Relaxed structures from a DFT study of As at the Σ7 (321)[-111] symmetric tilt grain boundary in bcc Mo

They can include metastable forms and reference structures, such as a clean host or a free molecule. Learned potentials proposed many of the starting structures, and made any amorphous part.

A periodic cell (AsMo149), relaxed in r2SCAN with the first 20 atoms held:
150
Lattice="7.2764 6.8065 0 -6.3669 6.8065 0 0 0 25.7458" pbc="T T T"
Mo -0.894 1.156 0.536
Mo -4.533 7.961 0.536
Mo -1.804 7.962 0.536
Mo 0.925 7.962 0.536
Mo 3.654 7.962 0.536
Mo -1.869 3.673 0.943
Mo 0.859 3.672 0.943
Mo 3.588 3.673 0.943
Mo -0.05 10.479 0.943
Mo 2.678 10.479 0.943
Mo 0.036 1.312 23.963
Mo -3.602 8.119 23.963
Mo -0.873 8.119 23.963
Mo 1.855 8.119 23.963
Mo 4.584 8.119 23.963
Mo -2.767 5.698 24.999
Mo -0.039 5.698 24.999
Mo 2.69 5.698 24.999
Mo 5.419 5.698 24.999
Mo 1.78 12.504 24.999
Mo -5.474 5.996 2.046
Mo -2.746 5.995 2.044
Mo -0.017 5.997 2.046
Mo 2.711 5.996 2.046
Mo 5.44 5.996 2.047
Mo -0.021 1.681 2.901
Mo -3.659 8.489 2.9
Mo -0.931 8.489 2.9
Mo 1.799 8.49 2.9
Mo 4.526 8.489 2.901
Mo -3.651 4.068 3.64
Mo -0.921 4.068 3.64
Mo 1.808 4.068 3.638
Mo -1.831 10.874 3.64
Mo 0.897 10.874 3.641
Mo -4.581 6.499 4.542
Mo -1.85 6.502 4.542
Mo 0.878 6.5 4.543
Mo 3.606 6.501 4.544
Mo 6.334 6.5 4.543
Mo -1.851 2.134 5.379
Mo 0.877 2.134 5.377
Mo -2.76 8.941 5.378
Mo -0.028 8.942 5.377
Mo 2.698 8.941 5.379
Mo -2.752 4.55 6.196
Mo -0.02 4.552 6.197
Mo 2.709 4.552 6.2
Mo -0.934 11.358 6.201
Mo 1.794 11.358 6.2
Mo -0.029 0.187 7.058
Mo -3.666 6.992 7.051
Mo -0.933 6.992 7.054
Mo 1.797 6.993 7.06
Mo 4.521 6.99 7.058
Mo -0.94 2.613 7.926
Mo 1.788 2.615 7.921
Mo -1.842 9.417 7.921
Mo 0.881 9.418 7.925
Mo 3.609 9.417 7.928
Mo -4.568 5.02 8.708
Mo -1.836 5.027 8.707
Mo 0.885 5.021 8.699
Mo 3.609 5.024 8.722
Mo -0.036 11.831 8.729
Mo -5.479 7.485 9.565
Mo -2.744 7.485 9.556
Mo -0.007 7.478 9.573
Mo 2.707 7.481 9.575
Mo 5.434 7.482 9.579
Mo -2.744 3.065 10.541
Mo -0.017 3.071 10.536
Mo 2.712 3.053 10.496
Mo -0.924 9.865 10.536
Mo 1.805 9.872 10.538
Mo -3.687 5.476 11.1
Mo -0.958 5.482 11.091
Mo 4.462 5.458 11.135
Mo 0.853 12.277 11.103
Mo 1.763 5.468 11.152
Mo -0.887 1.116 12.116
Mo -4.537 7.904 12.103
Mo -1.813 7.92 12.125
Mo 0.908 7.933 12.121
Mo 3.654 7.909 12.132
Mo -2.734 5.687 13.412
Mo -0.006 5.678 13.407
As 2.772 5.681 13.443
Mo 5.464 5.71 13.423
Mo 1.8 12.487 13.411
Mo -2.649 9.953 13.747
Mo -1.766 3.159 13.792
Mo 0.96 3.183 13.807
Mo 0.062 9.985 13.811
Mo 2.788 9.979 13.805
Mo -1.79 7.647 14.904
Mo 0.937 7.637 14.887
Mo -4.518 7.654 14.899
Mo 3.678 7.652 14.91
Mo 6.41 7.661 14.914
Mo 4.563 5.145 15.747
Mo -3.614 5.143 15.76
Mo -0.888 5.138 15.772
Mo 1.838 5.138 15.762
Mo 0.938 11.951 15.766
Mo 0.016 2.763 16.503
Mo 2.746 2.756 16.506
Mo -0.885 9.553 16.489
Mo 1.839 9.56 16.503
Mo 4.562 9.561 16.511
Mo -5.423 7.123 17.404
Mo -2.698 7.125 17.403
Mo 0.038 7.122 17.393
Mo 2.763 7.119 17.406
Mo 5.492 7.127 17.406
Mo -1.788 4.683 18.242
Mo 3.665 4.677 18.235
Mo 0.02 11.486 18.224
Mo 2.756 11.482 18.239
Mo 0.938 4.676 18.251
Mo -0.892 2.257 19.058
Mo 1.837 2.258 19.059
Mo -1.797 9.063 19.053
Mo 0.926 9.061 19.055
Mo 3.657 9.064 19.059
Mo -3.618 6.62 19.918
Mo -0.89 6.617 19.915
Mo 1.841 6.619 19.916
Mo 4.569 6.616 19.916
Mo 0.93 13.423 19.918
Mo -2.71 4.186 20.788
Mo 0.019 4.186 20.792
Mo 2.751 4.184 20.782
Mo -0.889 10.991 20.783
Mo 1.837 10.993 20.784
Mo 0.919 1.774 21.571
Mo -2.718 8.58 21.568
Mo 0.01 8.581 21.569
Mo 2.738 8.58 21.569
Mo 5.468 8.579 21.57
Mo -4.543 6.108 22.433
Mo -1.815 6.109 22.434
Mo 0.913 6.108 22.432
Mo 3.642 6.107 22.432
Mo 6.37 6.108 22.433
Mo -0.914 3.729 23.401
Mo 1.815 3.73 23.406
Mo -1.825 10.536 23.402
Mo 0.903 10.536 23.402
Mo 3.632 10.535 23.401

A periodic cell (AsMo149), relaxed in r2SCAN with the first 20 atoms held:
150
Lattice="7.2764 6.8065 0 -6.3669 6.8065 0 0 0 25.7458" pbc="T T T"
Mo -0.894 1.156 0.536
Mo -4.533 7.961 0.536
Mo -1.804 7.962 0.536
Mo 0.925 7.962 0.536
Mo 3.654 7.962 0.536
Mo -1.869 3.673 0.943
Mo 0.859 3.672 0.943
Mo 3.588 3.673 0.943
Mo -0.05 10.479 0.943
Mo 2.678 10.479 0.943
Mo 0.036 1.312 23.963
Mo -3.602 8.119 23.963
Mo -0.873 8.119 23.963
Mo 1.855 8.119 23.963
Mo 4.584 8.119 23.963
Mo -2.767 5.698 24.999
Mo -0.039 5.698 24.999
Mo 2.69 5.698 24.999
Mo 5.419 5.698 24.999
Mo 1.78 12.504 24.999
Mo -5.48 6.014 2.048
Mo -2.751 6.014 2.048
Mo -0.022 6.015 2.042
Mo 2.707 6.016 2.048
Mo 5.435 6.013 2.049
Mo -0.027 1.712 2.897
Mo -3.666 8.518 2.898
Mo -0.937 8.521 2.899
Mo 1.793 8.521 2.899
Mo 4.521 8.521 2.899
Mo -3.656 4.104 3.643
Mo -0.926 4.102 3.638
Mo 1.801 4.101 3.63
Mo -1.834 10.908 3.643
Mo 0.894 10.908 3.645
Mo -4.585 6.543 4.542
Mo -1.856 6.547 4.539
Mo 0.873 6.545 4.542
Mo 3.602 6.546 4.541
Mo 6.331 6.543 4.542
Mo -1.855 2.187 5.381
Mo 0.871 2.186 5.381
Mo -2.766 8.995 5.38
Mo -0.035 8.995 5.383
Mo 2.692 8.993 5.382
Mo -2.758 4.606 6.198
Mo -0.024 4.612 6.191
Mo 2.704 4.608 6.183
Mo -0.937 11.414 6.2
Mo 1.783 11.418 6.213
Mo 4.518 7.059 7.049
Mo -0.026 0.254 7.052
Mo -3.668 7.06 7.055
Mo -0.942 7.062 7.055
Mo 1.787 7.065 7.053
Mo -0.948 2.678 7.926
Mo 1.79 2.691 7.931
Mo -1.851 9.495 7.931
Mo 0.888 9.481 7.942
Mo 3.607 9.492 7.933
Mo -4.569 5.095 8.702
Mo -1.847 5.096 8.699
Mo 0.872 5.083 8.675
Mo 3.596 5.092 8.669
Mo -0.024 11.909 8.715
Mo -5.463 7.594 9.57
Mo -2.748 7.585 9.567
Mo -0.029 7.588 9.567
Mo 2.724 7.57 9.581
Mo 5.452 7.587 9.564
Mo -2.734 3.145 10.572
Mo 0 3.148 10.556
Mo 2.728 3.16 10.599
Mo -0.907 9.94 10.589
Mo 1.807 9.947 10.571
Mo 1.719 5.583 11.042
As 4.407 5.572 11.024
Mo -3.705 5.561 11.069
Mo -0.969 5.57 11.067
Mo 0.832 12.378 11.072
Mo -0.85 1.153 12.139
Mo -4.516 7.943 12.137
Mo -1.797 7.931 12.142
Mo 0.937 7.941 12.144
Mo 3.692 7.945 12.138
Mo 5.457 5.546 13.32
Mo 2.742 5.559 13.329
Mo -2.731 5.602 13.379
Mo 0.009 5.596 13.38
Mo 1.807 12.409 13.374
Mo -1.766 3.094 13.836
Mo 0.946 3.087 13.842
Mo 0.06 9.893 13.829
Mo 2.793 9.905 13.822
Mo -2.692 9.88 13.89
Mo -4.533 7.546 14.913
Mo 0.952 7.547 14.907
Mo 3.662 7.549 14.888
Mo 6.37 7.542 14.891
Mo -1.786 7.553 14.916
Mo 1.853 5.081 15.742
Mo 4.581 5.072 15.724
Mo 0.923 11.883 15.743
Mo -3.616 5.078 15.754
Mo -0.883 5.076 15.756
Mo 0.014 2.687 16.506
Mo 2.746 2.687 16.508
Mo -0.888 9.492 16.512
Mo 1.836 9.492 16.503
Mo 4.56 9.492 16.5
Mo -5.43 7.062 17.398
Mo -2.697 7.06 17.406
Mo 0.037 7.059 17.405
Mo 2.768 7.054 17.395
Mo 5.487 7.057 17.392
Mo -1.791 4.623 18.238
Mo 0.939 4.622 18.238
Mo 3.667 4.623 18.237
Mo 0.027 11.431 18.236
Mo 2.755 11.43 18.235
Mo -0.893 2.208 19.056
Mo 1.835 2.207 19.059
Mo -1.8 9.015 19.059
Mo 0.932 9.014 19.058
Mo 3.656 9.014 19.056
Mo -3.619 6.576 19.916
Mo -0.889 6.576 19.916
Mo 1.84 6.577 19.915
Mo 4.569 6.577 19.915
Mo 0.928 13.383 19.916
Mo -2.709 4.154 20.786
Mo 0.021 4.153 20.786
Mo 2.75 4.153 20.784
Mo -0.888 10.959 20.785
Mo 1.84 10.96 20.787
Mo 0.92 1.746 21.567
Mo -2.717 8.553 21.569
Mo 0.012 8.552 21.568
Mo 2.74 8.553 21.569
Mo 5.468 8.552 21.568
Mo -4.543 6.091 22.434
Mo -1.815 6.091 22.435
Mo 0.915 6.09 22.434
Mo 3.642 6.089 22.433
Mo 6.371 6.09 22.434
Mo -0.913 3.719 23.405
Mo 1.814 3.721 23.406
Mo -1.824 10.527 23.403
Mo 0.905 10.526 23.404
Mo 3.635 10.526 23.405

A periodic cell (AsMo150), relaxed in r2SCAN with the first 20 atoms held:
151
Lattice="7.2764 6.8065 0 -6.3669 6.8065 0 0 0 25.7458" pbc="T T T"
Mo -0.894 1.156 0.536
Mo -4.533 7.961 0.536
Mo -1.804 7.962 0.536
Mo 0.925 7.962 0.536
Mo 3.654 7.962 0.536
Mo -1.869 3.673 0.943
Mo 0.859 3.672 0.943
Mo 3.588 3.673 0.943
Mo -0.05 10.479 0.943
Mo 2.678 10.479 0.943
Mo 0.036 1.312 23.963
Mo -3.602 8.119 23.963
Mo -0.873 8.119 23.963
Mo 1.855 8.119 23.963
Mo 4.584 8.119 23.963
Mo -2.767 5.698 24.999
Mo -0.039 5.698 24.999
Mo 2.69 5.698 24.999
Mo 5.419 5.698 24.999
Mo 1.78 12.504 24.999
Mo -5.464 6.013 2.029
Mo -2.735 6.014 2.03
Mo -0.004 6.014 2.027
Mo 2.726 6.014 2.028
Mo 5.453 6.012 2.029
Mo -0.011 1.711 2.875
Mo -3.648 8.518 2.875
Mo -0.917 8.52 2.876
Mo 1.809 8.52 2.882
Mo 4.537 8.517 2.882
Mo -3.639 4.102 3.615
Mo -0.908 4.099 3.609
Mo 1.822 4.101 3.611
Mo -1.815 10.908 3.615
Mo 0.91 10.907 3.618
Mo -4.563 6.543 4.509
Mo -1.832 6.545 4.505
Mo 0.897 6.546 4.506
Mo 3.627 6.544 4.511
Mo 6.352 6.541 4.512
Mo -1.834 2.182 5.337
Mo 0.903 2.184 5.33
Mo -2.729 8.993 5.328
Mo -0.01 8.997 5.345
Mo 2.716 8.989 5.346
Mo -2.732 4.604 6.148
Mo 0.007 4.61 6.143
Mo 2.737 4.614 6.148
Mo -0.907 11.415 6.163
Mo 1.817 11.413 6.164
Mo -0.001 0.244 7.013
Mo -3.64 7.057 7.001
Mo -0.911 7.068 7.002
Mo 1.823 7.067 7.013
Mo 4.543 7.056 7.022
Mo -0.902 2.673 7.833
Mo 1.859 2.673 7.812
Mo -1.82 9.496 7.878
Mo 0.911 9.496 7.893
Mo 3.633 9.492 7.889
Mo -1.823 5.112 8.603
Mo 0.938 5.123 8.619
Mo -4.545 5.093 8.657
Mo 3.654 5.096 8.664
Mo 0.005 11.897 8.673
Mo -5.432 7.533 9.511
Mo -2.727 7.59 9.515
Mo 0.016 7.618 9.512
Mo 5.467 7.562 9.534
Mo 2.735 7.568 9.555
Mo 0.136 3.119 10.182
Mo -2.722 3.15 10.406
Mo 2.774 3.14 10.485
Mo 1.85 9.946 10.537
Mo -0.889 9.951 10.525
Mo -0.917 5.721 10.947
Mo -3.673 5.59 11.04
Mo 1.801 5.582 11.037
Mo 4.516 5.57 11.07
Mo 0.877 12.357 11.067
Mo -0.869 1.106 12.122
Mo -4.508 7.952 12.109
Mo -1.773 7.966 12.137
Mo 0.963 7.951 12.134
Mo 3.676 7.941 12.167
As -0.967 3.663 12.278
Mo -2.748 5.594 13.383
Mo 2.684 5.621 13.398
Mo 5.423 5.615 13.403
Mo 1.817 12.419 13.396
Mo 0.003 5.689 13.47
Mo -2.724 9.91 13.871
Mo -0.003 9.921 13.876
Mo 2.675 9.906 13.926
Mo 0.976 3.073 13.999
Mo -1.979 3.038 14.305
Mo -4.55 7.543 14.936
Mo -1.855 7.559 14.928
Mo 3.591 7.522 14.981
Mo 6.339 7.527 14.968
Mo 0.885 7.583 14.953
Mo -3.671 5.096 15.828
Mo -0.928 5.095 15.848
Mo 1.804 5.071 15.807
Mo 4.528 5.071 15.79
Mo 0.895 11.893 15.788
Mo -0.942 9.499 16.544
Mo -0.008 2.671 16.599
Mo 2.714 2.68 16.564
Mo 1.776 9.497 16.562
Mo 4.486 9.471 16.665
Mo -2.74 7.064 17.449
Mo -0.014 7.066 17.449
Mo 2.707 7.045 17.454
Mo 5.447 7.045 17.462
Mo -5.468 7.062 17.451
Mo -1.829 4.625 18.304
Mo 0.906 4.617 18.289
Mo 3.631 4.618 18.283
Mo -0.009 11.426 18.278
Mo 2.71 11.437 18.292
Mo -0.918 2.205 19.115
Mo 1.812 2.206 19.107
Mo -1.833 9.015 19.095
Mo 0.888 9.012 19.099
Mo 3.614 9.011 19.115
Mo -3.648 6.576 19.953
Mo -0.918 6.574 19.955
Mo 1.808 6.571 19.956
Mo 4.539 6.567 19.955
Mo 0.901 13.38 19.956
Mo -2.734 4.153 20.826
Mo -0.002 4.151 20.827
Mo 2.727 4.151 20.822
Mo -0.913 10.958 20.819
Mo 1.81 10.959 20.826
Mo 0.907 1.744 21.596
Mo 2.72 8.549 21.591
Mo -2.733 8.55 21.591
Mo -0.009 8.552 21.59
Mo 5.451 8.55 21.594
Mo -4.558 6.088 22.457
Mo -1.83 6.088 22.456
Mo 0.9 6.088 22.457
Mo 3.629 6.086 22.456
Mo 6.356 6.087 22.456
Mo -0.92 3.719 23.426
Mo 1.809 3.717 23.429
Mo -1.832 10.524 23.426
Mo 0.898 10.524 23.423
Mo 3.626 10.524 23.428

A periodic cell (AsMo149), relaxed in r2SCAN with the first 20 atoms held:
150
Lattice="7.2764 6.8065 0 -6.3669 6.8065 0 0 0 25.7458" pbc="T T T"
Mo -0.894 1.156 0.536
Mo -4.533 7.961 0.536
Mo -1.804 7.962 0.536
Mo 0.925 7.962 0.536
Mo 3.654 7.962 0.536
Mo -1.869 3.673 0.943
Mo 0.859 3.672 0.943
Mo 3.588 3.673 0.943
Mo -0.05 10.479 0.943
Mo 2.678 10.479 0.943
Mo 0.036 1.312 23.963
Mo -3.602 8.119 23.963
Mo -0.873 8.119 23.963
Mo 1.855 8.119 23.963
Mo 4.584 8.119 23.963
Mo -2.767 5.698 24.999
Mo -0.039 5.698 24.999
Mo 2.69 5.698 24.999
Mo 5.419 5.698 24.999
Mo 1.78 12.504 24.999
Mo -5.474 5.999 2.045
Mo -2.742 5.997 2.041
Mo -0.016 5.997 2.045
Mo 2.712 5.998 2.044
Mo 5.44 5.999 2.045
Mo -0.02 1.687 2.896
Mo -3.658 8.492 2.9
Mo -0.93 8.49 2.898
Mo 1.799 8.49 2.898
Mo 4.527 8.493 2.898
Mo -3.648 4.072 3.636
Mo -0.919 4.07 3.639
Mo 1.809 4.071 3.638
Mo -1.829 10.876 3.638
Mo 0.899 10.876 3.636
Mo -4.577 6.505 4.534
Mo -1.849 6.504 4.543
Mo 0.88 6.503 4.54
Mo 3.607 6.504 4.541
Mo 6.338 6.506 4.538
Mo -1.846 2.14 5.373
Mo 0.885 2.136 5.38
Mo -2.757 8.945 5.379
Mo -0.028 8.945 5.375
Mo 2.701 8.944 5.374
Mo -2.747 4.558 6.195
Mo -0.014 4.556 6.199
Mo 2.711 4.558 6.194
Mo -0.928 11.365 6.192
Mo 1.801 11.364 6.193
Mo -0.018 0.196 7.05
Mo -3.656 6.997 7.053
Mo -0.929 6.995 7.052
Mo 1.792 6.997 7.062
Mo 4.528 6.998 7.052
Mo -0.93 2.62 7.924
Mo 1.797 2.622 7.931
Mo -1.845 9.425 7.923
Mo 0.891 9.426 7.911
Mo 3.616 9.424 7.915
Mo -4.568 5.028 8.7
Mo -1.835 5.025 8.703
Mo 0.902 5.017 8.712
Mo 3.628 5.034 8.705
Mo -0.015 11.841 8.695
Mo -5.474 7.492 9.567
Mo -2.753 7.486 9.562
Mo -0.013 7.491 9.565
Mo 2.725 7.494 9.56
Mo 5.447 7.502 9.572
Mo -2.732 3.061 10.53
Mo -0.015 3.095 10.534
Mo -0.895 9.886 10.481
Mo 1.824 9.885 10.517
Mo 2.719 3.065 10.561
Mo -3.706 5.46 11.09
Mo -0.965 5.503 11.084
Mo 1.781 5.49 11.094
Mo 4.505 5.481 11.102
Mo 0.855 12.276 11.097
Mo -0.866 1.118 12.124
Mo -4.569 7.902 12.114
Mo 0.978 7.932 12.122
Mo 3.651 7.92 12.13
As -1.796 8.03 12.101
Mo -2.743 5.699 13.4
Mo -0.006 5.673 13.405
Mo 2.71 5.669 13.415
Mo 5.444 5.689 13.417
Mo 1.802 12.5 13.414
Mo -1.78 3.179 13.788
Mo 0.932 3.178 13.804
Mo -2.732 9.998 13.831
Mo 0.079 9.976 13.839
Mo 2.779 9.983 13.814
Mo -4.547 7.631 14.933
Mo -1.796 7.65 14.868
Mo 0.943 7.638 14.913
Mo 3.659 7.641 14.922
Mo 6.372 7.641 14.914
Mo -3.61 5.138 15.747
Mo -0.888 5.138 15.763
Mo 1.837 5.134 15.769
Mo 4.564 5.136 15.772
Mo 0.926 11.932 15.765
Mo 0.002 2.753 16.505
Mo 2.737 2.75 16.49
Mo -0.9 9.55 16.507
Mo 1.833 9.559 16.514
Mo 4.555 9.561 16.51
Mo -5.434 7.116 17.411
Mo -2.704 7.119 17.39
Mo 0.02 7.118 17.395
Mo 2.753 7.116 17.411
Mo 5.484 7.117 17.412
Mo -1.799 4.677 18.24
Mo 0.932 4.671 18.244
Mo 3.661 4.673 18.245
Mo 0.02 11.475 18.243
Mo 2.751 11.483 18.246
Mo 1.83 2.249 19.061
Mo -0.897 2.252 19.063
Mo -1.809 9.056 19.058
Mo 0.921 9.057 19.063
Mo 3.652 9.058 19.064
Mo -3.622 6.613 19.922
Mo -0.896 6.613 19.917
Mo 1.832 6.614 19.919
Mo 4.564 6.612 19.922
Mo 0.925 13.42 19.924
Mo -2.712 4.184 20.79
Mo 0.015 4.183 20.789
Mo 2.745 4.182 20.789
Mo -0.893 10.987 20.791
Mo 1.835 10.988 20.787
Mo 0.916 1.77 21.57
Mo -2.723 8.577 21.571
Mo 0.006 8.578 21.571
Mo 2.735 8.576 21.572
Mo 5.464 8.579 21.573
Mo -4.544 6.106 22.434
Mo -1.815 6.107 22.433
Mo 0.911 6.105 22.434
Mo 3.64 6.106 22.434
Mo 6.369 6.105 22.434
Mo -0.916 3.728 23.404
Mo 1.812 3.729 23.405
Mo -1.825 10.535 23.404
Mo 0.904 10.534 23.407
Mo 3.631 10.535 23.403

A periodic cell (AsMo149), relaxed in r2SCAN with the first 20 atoms held:
150
Lattice="7.2764 6.8065 0 -6.3669 6.8065 0 0 0 25.7458" pbc="T T T"
Mo -0.894 1.156 0.536
Mo -4.533 7.961 0.536
Mo -1.804 7.962 0.536
Mo 0.925 7.962 0.536
Mo 3.654 7.962 0.536
Mo -1.869 3.673 0.943
Mo 0.859 3.672 0.943
Mo 3.588 3.673 0.943
Mo -0.05 10.479 0.943
Mo 2.678 10.479 0.943
Mo 0.036 1.312 23.963
Mo -3.602 8.119 23.963
Mo -0.873 8.119 23.963
Mo 1.855 8.119 23.963
Mo 4.584 8.119 23.963
Mo -2.767 5.698 24.999
Mo -0.039 5.698 24.999
Mo 2.69 5.698 24.999
Mo 5.419 5.698 24.999
Mo 1.78 12.504 24.999
Mo -5.469 6.003 2.042
Mo -2.741 6.003 2.04
Mo -0.012 6.004 2.042
Mo 2.717 6.004 2.042
Mo 5.446 6.004 2.042
Mo -0.016 1.696 2.896
Mo -3.653 8.501 2.894
Mo -0.926 8.501 2.893
Mo 1.804 8.502 2.894
Mo 4.532 8.502 2.895
Mo -3.643 4.082 3.635
Mo -0.915 4.083 3.635
Mo 1.814 4.081 3.634
Mo -1.824 10.888 3.633
Mo 0.905 10.888 3.633
Mo -4.57 6.519 4.535
Mo -1.842 6.519 4.535
Mo 0.886 6.52 4.533
Mo 3.614 6.52 4.533
Mo 6.345 6.519 4.534
Mo -1.84 2.157 5.371
Mo 0.888 2.157 5.367
Mo -2.751 8.962 5.37
Mo -0.02 8.963 5.367
Mo 2.709 8.964 5.37
Mo -2.738 4.575 6.189
Mo -0.011 4.574 6.188
Mo 2.718 4.578 6.186
Mo -0.917 11.385 6.183
Mo 1.811 11.383 6.186
Mo -0.011 0.219 7.046
Mo -3.652 7.023 7.047
Mo -0.924 7.019 7.042
Mo 1.806 7.024 7.043
Mo 4.537 7.024 7.044
Mo -0.921 2.644 7.918
Mo 1.809 2.648 7.925
Mo 0.9 9.448 7.909
Mo -1.827 9.45 7.902
Mo 3.626 9.45 7.917
Mo -4.548 5.051 8.694
Mo -1.824 5.052 8.698
Mo 0.899 5.061 8.693
Mo 3.631 5.059 8.681
Mo 0.002 11.865 8.686
Mo -5.458 7.526 9.567
Mo -2.722 7.527 9.554
Mo 0.001 7.526 9.559
Mo 2.727 7.526 9.56
Mo 5.45 7.523 9.564
Mo -2.72 3.091 10.546
Mo 0.004 3.089 10.532
Mo 2.743 3.103 10.482
Mo -0.886 9.903 10.486
Mo 1.839 9.891 10.528
Mo -3.676 5.508 11.085
Mo -0.949 5.517 11.092
Mo 1.783 5.515 11.076
Mo 4.518 5.519 11.061
Mo 0.877 12.315 11.079
Mo -0.885 1.09 12.133
Mo -4.518 7.907 12.102
Mo -1.789 7.933 12.09
Mo 0.953 7.91 12.135
Mo 3.67 7.889 12.147
Mo 2.713 5.534 13.413
Mo -2.752 5.643 13.404
Mo -0.005 5.644 13.411
Mo 5.431 5.571 13.405
Mo 1.789 12.45 13.404
Mo -1.773 3.123 13.822
Mo 0.88 3.125 13.843
As -2.776 9.825 13.799
Mo 2.737 9.938 13.824
Mo 0.073 9.908 13.855
Mo -4.555 7.614 14.901
Mo -1.812 7.593 14.945
Mo 0.924 7.591 14.917
Mo 3.627 7.583 14.897
Mo 6.346 7.579 14.9
Mo -3.629 5.107 15.76
Mo -0.912 5.112 15.772
Mo 1.808 5.132 15.818
Mo 4.549 5.106 15.793
Mo 0.927 11.918 15.768
Mo -0.01 2.716 16.517
Mo 2.725 2.729 16.529
Mo -0.898 9.533 16.543
Mo 1.828 9.524 16.52
Mo 4.547 9.525 16.505
Mo -5.441 7.097 17.399
Mo -2.711 7.094 17.414
Mo 0.019 7.09 17.42
Mo 2.748 7.1 17.42
Mo 5.47 7.084 17.406
Mo -1.807 4.65 18.248
Mo 2.745 11.458 18.247
Mo 0.918 4.656 18.258
Mo 3.653 4.655 18.264
Mo 0.023 11.462 18.253
Mo -0.903 2.235 19.065
Mo 1.827 2.236 19.066
Mo -1.813 9.043 19.075
Mo 0.915 9.042 19.066
Mo 3.648 9.039 19.065
Mo -3.63 6.601 19.92
Mo -0.901 6.599 19.928
Mo 1.828 6.602 19.93
Mo 4.561 6.599 19.926
Mo 0.919 13.408 19.922
Mo -2.719 4.173 20.794
Mo 0.011 4.168 20.795
Mo 2.74 4.171 20.796
Mo -0.895 10.978 20.797
Mo 1.832 10.977 20.793
Mo 0.912 1.76 21.576
Mo -2.727 8.568 21.573
Mo 0.005 8.568 21.575
Mo 2.734 8.568 21.575
Mo 5.462 8.567 21.573
Mo -4.548 6.101 22.436
Mo -1.821 6.1 22.437
Mo 0.908 6.1 22.44
Mo 3.637 6.099 22.439
Mo 6.367 6.099 22.438
Mo -0.918 3.724 23.406
Mo 1.811 3.725 23.408
Mo -1.827 10.531 23.409
Mo 0.902 10.531 23.41
Mo 3.63 10.531 23.409
